Computed values

We ran r2SCAN+rVV10 on a Hf atom (bonded to 4 I, and to 3 Si and 4 Ni of the surface) of intact adsorbed HfI4 on pristine (010) facet of Pnma NiSi (smallest lattice constant b) (coverage 0.89 × 10¹⁴ cm⁻²) (remark: the thin slab distorts; the surface is metastable, as it has a lower form; partly dissociated, with a bond stretched by over 18%; at best metastable, as a reacted form is lower) and found that its minimum Hf–I bond length is 2.84 Å, its largest bonded Hf–I distance is 3.26 Å, its shortest Hf–Si_surf bond distance is 2.62 Å, its longest Hf–Si bond length to the surface is 3.06 Å, its shortest Hf–Ni_surf bond distance is 2.80 Å and its longest Hf–Ni bond length to the surface is 3.33 Å.